First-principles data

| crystal | symmetry | case | method | remark | result | experiment |
|---|---|---|---|---|---|---|
| SnSiGe2O8 | P2 | - | PBE+D3 | - | formation energy per atom -1.82 eV per atom | - |
| copper indium oxide (CuInO2) | P3m1 | (11-20) slab, 5.2 Å thick film | DFT-r2SCAN | - | specific surface energy 0.81 J m-2 | - |
| MoWSe4 | C2/m | sheet, 1 layer | DFT-PBE | doubtful: it includes the strain energy of another functional's geometry | formation energy per atom -0.62 eV per atom | - |
| Ga7Te10 | R32 | neutral Ga vacancy defect (Vac_Ga) (site 3 of 3), supercell of 34 atoms, under tellurium-rich conditions | MACE-MPA-0 (machine-learned potential) | - | E_form 0.73 eV | - |
| trigonal antimony(III) iodide | - | As-for-Sb substitution (As_Sb), 1-in-8 replacement | r2SCAN+D3(BJ) | - | calculated width of the largest electronic gap close to EF 2.206 eV; calculated HOMO-LUMO energy gap ΔEHL 2.206 eV | undoped SbI3 (R-3): band gap 2.2 eV |
| ZnSiPAs | - | thin (11-20)-oriented layer, film thickness ~8 Å, plane indexed on the ordered lattice | DFT-PBE | - | EA 4.81 eV | - |
| WMoN2(100) slab | Pnnm | 9.8 Å thick film | DFT-PBEsol | - | calculated bandgap 0.00 eV | - |
| SrCa | Pm-3m | - | DFT-PBEsol | doubtful | N(E) within ~0.4 eV of EF 1.355 states/eV per atom | - |
| hcp yttrium(10-10) slab | - | 9.3 Å thick film | DFT-PBE | - | N(E) within ~0.2 eV of EF 1.964 states/eV per atom | - |
| CuAu-ordered InAlAs2 | P-4m2 | neutral Al-on-As antisite, 32-atom cell | PBE+D3 | doubtful | net spin magnetization integrated over the cell 0.136 Bohr magnetons; maximum local spin moment 0.011 Bohr magnetons | - |
| HfZr2N3 | P-3m1 | - | RPBE | doubtful: it includes the strain energy of another functional's geometry | formation energy per atom -1.57 eV per atom | - |
| Si3CGe2 | P3m1 | - | SevenNet-l3i5 (machine-learned potential) | - | mean atomic volume 17.6 A^3/atom | - |
| In2ScAlN4(010) slab | Cm | 6.9 Å thick film | DFT-PBE | - | calculated bandgap 1.24 eV | - |
| zinc-blende CdTe | F-43m | (110) surface, 14.0 Å film | MACE-MPA-0 (machine-learned potential) | - | specific surface energy 0.17 J m-2 | - |
| PtGe2 | Pnnm | (110) surface, 12.7 Å film | RPBE | - | N(E) within ~0.2 eV of EF 0.343 states/eV per atom | - |
| Al2CS | R3m | - | PET-MAD-S 1.6 (machine-learned potential) | - | mean atomic volume 15.3 A^3/atom | - |
| caesium peroxide (CsO) | Immm | N-for-O substitution (N_O), 1-in-16 replacement | PW91 | - | net spin magnetization integrated over the cell 1 Bohr magnetons; maximum local spin moment 0.594 Bohr magnetons | - |
| Cd3AgZn4 | Im-3m | - | PET-OMat-S (machine-learned potential) | - | mixing energy relative to AgZn and CdZn in the Pm-3m structure 19.72 meV atom⁻¹ | - |
| Ge2STe | Cm | (010) surface, 8.1 Å film | HSE06@PBE | - | EA 3.80 eV | - |
| Sc2In2GaN5 | Cm | C substituting for N (site 4 of 5), 1 in 15 | r2SCAN+D3(BJ) | - | net spin magnetization integrated over the cell 1 Bohr magnetons; maximum local spin moment 0.365 Bohr magnetons | - |
| GaVC2 | P63mc | - | MACE-MPA-0 (machine-learned potential) | - | mean atomic volume 12.1 A^3/atom | - |
| α-quartz germanium(IV) oxide(0001) slab | P3121 | 7.5 Å thick film | DFT (LDA) | - | specific surface energy 1.01 J m-2 | - |
| MnP-type IrSi | Pnma | (001) surface, 12.5 Å film | PET-MAD-S 1.6 (machine-learned potential) | - | specific surface energy 2.16 J m-2 | - |
| AlBP2 | Cm | - | r2SCAN+D4 | - | ε∞ (isotropic average) 8.952 | - |